At the DFT-r2SCAN level, Sc2Zr3CoNi4Sn5 (C2) shows a density of 7.16 g/cm³, an energy above competing phases of 34 meV/atom, a cohesive energy of 4.93 eV/atom and a states at Fermi level of 0.43 per eV per atom.